Calculated properties

Formula & Space group & Case & Theory & Result \\
\hline
CuZrP2 & P4/nmm & Mn substituting for Cu, 1 in 8 & DFT-PBEsol & substitution energy -0.14 eV \\
Al$_2$GaCuIr$_2$Ti$_3$ & Amm2, #38 & (010)-oriented surface, 6.2 Å film & vdW-DF-C09 & density of states within about 0.2 eV of the Fermi level 0.762 states/eV per atom \\